{"compound": "PdSr₃Ba₂", "space_group": "Immm, orthorhombic", "method": "PET-OMAD-S (machine-learned potential)", "average volume per atom [Å3/atom]": 47.4}
{"compound": "IrRuMoO₆", "space_group": "P3m1, trigonal", "system": "-0.5% biaxial strain in the (0001) plane", "method": "PBEsol+U", "magnetic moment per atom [μ_B/atom]": 0.22}
{"compound": "MgMoPt6", "space_group": "P4/mmm", "method": "r²SCAN", "formation energy per atom [eV/atom]": -0.48}
{"compound": "Sr₃Na₃AsSb₂", "space_group": "P-62m, hexagonal", "system": "on the lattice of Na3Ba3AsSb2", "method": "GGA-PBEsol", "remark": "without LO-TO splitting", "highest Γ-point phonon frequency [cm^-1]": 176}
{"compound": "NbAsS", "space_group": "Immm, orthorhombic", "system": "+3% uniaxial strain along [001]", "method": "DFT-LDA", "DOS within ~0.2 eV of EF [states/eV per atom]": 0.696, "strain-induced change in total energy [meV atom⁻¹]": 7.017, "uniaxial stress (+ tensile, − compressive) [GPa]": 4.590}
{"compound": "AlGa₃Sb₄", "space_group": "Pm, monoclinic", "method": "DFT-LDA", "average volume per atom [Å3/atom]": 27.9}
{"compound": "Sn₂ZrBa₃O₉", "space_group": "P-3m1, trigonal", "method": "r²SCAN", "average volume per atom [Å3/atom]": 14.3}
{"compound": "GaMgPt₂", "space_group": "P4/mmm, tetragonal", "method": "r²SCAN", "remark": "without LO-TO splitting", "highest Γ-point phonon frequency [cm^-1]": 286}
{"compound": "AlGa₃PAs₃", "space_group": "P3m1, trigonal", "method": "PBE0", "calculated minimum direct energy gap [eV]": 2.338}
{"compound": "InBi₃O", "space_group": "Pm-3m, cubic", "method": "r²SCAN", "crystal density [g cm⁻³]": 10.00, "mean NN distance [angstrom]": 2.713, "cell parameter a [angstrom]": 5.010, "mean In-site bond distance (CN = 12) [angstrom]": 3.543}
{"compound": "ScCaSb", "space_group": "P4/nmm, tetragonal", "method": "GGA-PBEsol", "average volume per atom [Å3/atom]": 26.3}
{"compound": "BeZn4S5", "space_group": "R3m", "method": "PET-OMAD-S (machine-learned potential)", "C44 [GPa]": 32.25, "Poisson's ratio (Voigt–Reuss–Hill average)": 0.300, "vL (polycrystal) [km/s]": 5.692, "transverse wave speed cT in a polycrystalline solid [km/s]": 3.045, "elastic Debye temperature θD [K]": 384.8}
{"compound": "CoRhFeSi", "space_group": "F-43m, cubic", "method": "OFR2", "DOS within ~0.2 eV of EF [states/eV per atom]": 1.104, "mean Fermi velocity ⟨vF⟩ [10⁵ m/s]": 2.425, "spin polarisation near the Fermi level [%]": -67.14, "largest atomic spin magnetic moment [μB]": 2.929}
{"compound": "AlBN₂", "space_group": "P3m1, trigonal", "system": "-0.5% biaxial strain in the (0001) plane", "method": "HSE", "calculated minimum direct energy gap [eV]": 6.634}
{"compound": "Ta5Zn", "space_group": "P-62m", "method": "HSE", "average volume per atom [Å3/atom]": 17.9}
{"compound": "SnMnS₄", "space_group": "P2/m, monoclinic", "system": "+1.5% shear strain between [010] and [001]", "method": "r²SCAN+rVV10", "mean NN distance [angstrom]": 2.406, "shortest center-to-vertex distance in the Sn coordination polyhedron [angstrom]": 2.527, "longest Sn bond length in the first coordination shell [angstrom]": 2.549}
{"compound": "Au₂CaGeS₂Se₂", "space_group": "C2, monoclinic", "method": "HSE", "calculated electronic band gap [eV]": 2.01}
{"compound": "CaMgIn2", "space_group": "Fm-3m", "method": "r²SCAN", "formation energy per atom [eV/atom]": -0.38}
{"compound": "MgCdGe2As4", "space_group": "I-4", "system": "-1% uniaxial strain along [100]", "method": "HSE", "minimum optical phonon frequency ω_min at the Γ point (imaginary modes negative) [cm^-1]": 59.64}
{"compound": "Zn2SiO4-III", "space_group": "Pnma", "system": "+0.5% biaxial strain in the (010) plane", "method": "HSE", "calculated minimum direct energy gap [eV]": 4.704, "measured": "unstrained Zn2SiO4 (willemite, R-3): band gap 5.4 eV"}
{"compound": "Cu2ZnSiSe2Te2", "space_group": "Fmm2", "method": "r²SCAN", "average volume per atom [Å3/atom]": 23.8}
{"compound": "VNbCSn", "space_group": "P-3m1", "method": "GGA-PBEsol", "minimum optical phonon frequency ω_min at the Γ point (imaginary modes negative) [cm^-1]": 74.99, "phonon-limited basal-plane resistivity at 300 K [micro-ohm cm]": 17.54, "phonon-induced electrical resistivity in the c direction at 300 K [micro-ohm cm]": 43.95, "λep": 0.461, "conduction-electron mean free path at 300 K [nm]": 5.298}
{"compound": "Sc4S4TeSe", "space_group": "C2/m", "method": "HSE", "remark": "without LO-TO splitting", "highest Γ-point phonon frequency [cm^-1]": 340}
{"compound": "Lu₂NBi", "space_group": "P4/nmm, tetragonal", "system": "on the lattice of La2NBi", "method": "r²SCAN", "remark": "without LO-TO splitting", "highest Γ-point phonon frequency [cm^-1]": 516}
{"compound": "Au₄K₆BrCl", "space_group": "I4/mmm, tetragonal", "method": "PBEsol+D3", "formation energy per atom [eV/atom]": -0.71}
{"compound": "Pb₄MgSe₂Te₃", "space_group": "R3m, rhombohedral", "method": "GGA-PBEsol", "calculated electronic band gap [eV]": 0.61}
{"compound": "CdB₂O₄ (cadmium metaborate)", "space_group": "Cccm, orthorhombic", "method": "GGA-PBEsol", "effective mass of electrons [m_0]": 0.49}
{"compound": "Rh₂Ba₂Si₃Ge₃", "space_group": "C2, monoclinic", "method": "r²SCAN", "DOS within ~0.2 eV of EF [states/eV per atom]": 0.398}
{"compound": "RhPtScMg", "space_group": "F-43m, cubic", "method": "DFT-LDA", "average volume per atom [Å3/atom]": 15.3}
{"compound": "PdGe", "space_group": "R-3m", "method": "GGA-PBEsol", "formation energy per atom [eV/atom]": -0.29}
{"compound": "FeB4", "space_group": "Pnnm", "method": "PET-OMAD-S (machine-learned potential)", "Hill shear modulus [GPa]": 169.5, "Hill-averaged Young's modulus [GPa]": 418.2, "Poisson's ratio (Voigt–Reuss–Hill average)": 0.234, "vL (polycrystal) [km/s]": 10.22, "transverse wave speed cT in a polycrystalline solid [km/s]": 6.021, "elastic Debye temperature θD [K]": 1036}
{"compound": "Ga₈TeSe₇", "space_group": "P3m1, trigonal", "method": "PBEsol+D3", "remark": "doubtful: it includes the strain energy of another functional's geometry", "formation energy per atom [eV/atom]": -0.53}